DFT results

- monoclinic HfO2 (P21/c), Tc on Hf's site, charge 0, spin 3/2, about C1 symmetry: DD-PBE0 on HSE06 geometries net spin on all the Hf atoms 0.05 electrons, net spin on all the O atoms 0.52 electrons, net spin on all the Tc atoms 2.44 electrons